First-principles data

the aqueous cleavage of the Si-O bond of Si(CH3)2(OH)-OSiH3 (a cluster model of a low-k organosilicate) by HO2⁻ (keeping its O-O bond), 3 further explicit waters, etchant at 1 mol/L, associative path | LC-ωPBE-D3(BJ)/SMD//B3LYP-D4 (remark: this method missed its lab check) | Gibbs energy barrier at 25 °C (largest rise from the reactants or any minimum reached first): 64.5 kJ/mol | log10 of the Eyring rate per bond in s⁻¹ (25 °C, 1 mol/L of etchant): 1.5
Si-O bond breaking by acid hydrolysis (H$_{3}$O⁺, aqueous) in the Si(OH)$_{3}$-OSi(OSiH$_{3}$)$_{3}$ cluster model of SiO$_{2}$, 3 added explicit waters, c(etchant) = 1 mol/L, along the associative path | ωB97M-V/C-PCM//B3LYP-D4 (remark: this method missed its lab check; probably too high, as the hydronium must stay beside the bond) | Gibbs energy barrier at 25 °C (largest rise from the reactants or any minimum reached first): 89.2 kJ/mol | log10 of the Eyring rate per bond in s⁻¹ (25 °C, 1 mol/L of etchant): -2.8
wet-etch step in which HF and H$_{3}$O⁺ in water jointly break the Ga-N bond of the GaN cluster model GaCl$_{2}$(H$_{2}$O)-NHGa(OH)$_{2}$(H$_{2}$O), 1 M pre-complexed etchant, +3 explicit H2O, new metal-ligand bond forms first | ωB97M-V/SMD//B3LYP-D4 (remark: this method missed its lab check; the metal has fewer neighbors than in many solids, so may react far more easily than its film; the metal may hold too few waters; ωB97M-V's barriers on metals are below measured ones; forms with a further bridge, which can be much lower, were left out) | Gibbs energy barrier at 25 °C (largest rise from the reactants or any minimum reached first): 63.7 kJ/mol | log10 of the Eyring rate per bond in s⁻¹ (25 °C, 1 mol/L of preassociated etchant): 1.6
the aqueous cleavage of the Si-H bond of SiH2(OH)-H by water, 3 further explicit waters, in pure water, associative path | LC-ωPBE-D3(BJ)/SMD//B3LYP-D4 (remark: this method missed its lab check) | Gibbs energy barrier at 25 °C (largest rise from the reactants or any minimum reached first): 108.6 kJ/mol | log10 of the Eyring rate per bond in s⁻¹ (25 °C, in pure water): -6.2
the aqueous cleavage of the Ge-Si bond of GeH(SiH3)(OH)-SiH3 (a cluster model of SiGe) by acid hydrolysis with H3O⁺, 3 further explicit waters, etchant at 1 mol/L, direct path with no adduct | r2SCAN-D4/SMD//B3LYP-D4 (remark: this method missed its lab check; a structure keeps a stray imaginary mode; probably too high, as the hydronium must stay beside the bond; ωB97M-V's barriers for Ge and SiGe are far above those from measured etch rates) | Gibbs energy barrier at 25 °C (largest rise from the reactants or any minimum reached first): 177.8 kJ/mol | log10 of the Eyring rate per bond in s⁻¹ (25 °C, 1 mol/L of etchant): -18.4
aqueous cleavage of the Si-O bond of Si(OSiH3)2(O⁻)-OSiH3 (a cluster model of SiO2 in an alkali) by water (helped by H3PO4), 3 added explicit waters, c(etchant) = 1 mol/L, along the associative path | r2SCAN-D4/SMD//B3LYP-D4 (remark: this method missed its lab check) | Gibbs energy barrier at 25 °C (largest rise from the reactants or any minimum reached first): 54.3 kJ/mol | log10 of the Eyring rate per bond in s⁻¹ (25 °C, 1 mol/L of etchant): 3.3
aqueous cleavage of the Zn-O bond of Zn(OH)(H2O)2-OIn(OH)2(H2O) (a cluster model of an oxide of In, Ga, Zn or Sn, such as IGZO or ITO) by acid hydrolysis with H3O⁺, explicit solvation by 3 extra waters, 1 molar etchant, hydrolytic mechanism | LC-ωPBE-D3(BJ)/SMD//B3LYP-D4 (remark: this method missed its lab check; the metal has fewer neighbors than in many solids, so may react far more easily than its film; the metal may hold too few waters; ωB97M-V's barriers on metals are below measured ones; forms with a further bridge, which can be much lower, were left out) | Gibbs energy barrier at 25 °C (largest rise from the reactants or any minimum reached first): 26.9 kJ/mol | log10 of the Eyring rate per bond in s⁻¹ (25 °C, 1 mol/L of etchant): 8.1
Si–Ge bond cleavage in Si(GeH$_{3}$)(OH)$_{2}$-GeH$_{3}$ (a cluster model of SiGe) by HF in aqueous solution, 6 added explicit waters, c(etchant) = 1 mol/L, along the associative path | LC-ωPBE-D3(BJ)/SMD//B3LYP-D4 (remark: this method missed its lab check; ωB97M-V's barriers for Ge and SiGe are far above those from measured etch rates) | Gibbs energy barrier at 25 °C (largest rise from the reactants or any minimum reached first): 67.4 kJ/mol | log10 of the Eyring rate per bond in s⁻¹ (25 °C, 1 mol/L of etchant): 1.0
aqueous cleavage of the Ge-Ge bond of Ge(OGeH3)2(GeH3)-GeH3 (a cluster model of germanium under its native oxide) by HF, 3 added explicit waters, c(etchant) = 1 mol/L, along the associative path | PBE0-D3(BJ)/SMD//B3LYP-D4 (remark: this method missed its lab check; rough, as its top isn't a saddle; ωB97M-V's barriers for Ge and SiGe are far above those from measured etch rates) | Gibbs energy barrier at 25 °C (largest rise from the reactants or any minimum reached first): 127.1 kJ/mol | log10 of the Eyring rate per bond in s⁻¹ (25 °C, 1 mol/L of etchant): -9.5
aqueous reaction between the NH$_{2}$O⁻ anion and Si(SiH$_{3}$)F$_{2}$-H (a cluster analogue of silicon) that breaks the Si–H bond, 3 extra explicit H2O, [etchant] = 1 M, associative alternative to the lowest pathway found | r2SCAN-D4/SMD//B3LYP-D4 (remark: this method missed its lab check; rough, as a constrained structure stands in for a saddle) | Gibbs energy barrier at 25 °C (largest rise from the reactants or any minimum reached first): 39.8 kJ/mol
aqueous oxidation of the Si-H bond of SiH-H on an edge of a ten-atom cage cut from silicon and capped with H, as on a (100) face (a cluster model of silicon) by H2SO5, 1 mol dm⁻³ preassociated etchant, 3 further water molecules treated explicitly, oxidation in one elementary step | ωB97M-V/C-PCM//B3LYP-D4 (remark: this method missed its lab check; B3LYP-D4 and ωB97M-V disagree, so the saddle may be misplaced; probably too high, as this functional overestimates saddles with a long O-O bond) | Gibbs energy barrier at 25 °C (largest rise from the reactants or any minimum reached first): 152.1 kJ/mol | log10 of the Eyring rate per bond in s⁻¹ (25 °C, 1 mol/L of preassociated etchant): -13.9
cleavage of the Si-H bond of Si(GeH$_{3}$)$_{3}$-H (a cluster model of SiGe) by HF with H$_{3}$O⁺ in aqueous solution, 3 additional explicit water molecules, 1 M preassociated etchant, direct pathway without adduct formation | ωB97M-V/SMD//B3LYP-D4 (remark: this method missed its lab check) | Gibbs energy barrier at 25 °C (largest rise from the reactants or any minimum reached first): 108.8 kJ/mol | log10 of the Eyring rate per bond in s⁻¹ (25 °C, 1 mol/L of preassociated etchant): -6.3
Si(OH)$_{3}$–CH$_{3}$ + HF$_{2}$⁻(aq) (Si–C cleavage, low-k SiCOH cluster model), 6 added explicit waters, c(etchant) = 1 mol/L, along the associative path | PBE0-D3(BJ)/SMD//B3LYP-D4 (remark: this method missed its lab check) | Gibbs energy barrier at 25 °C (largest rise from the reactants or any minimum reached first): 154.0 kJ/mol | log10 of the Eyring rate per bond in s⁻¹ (25 °C, 1 mol/L of etchant): -14.2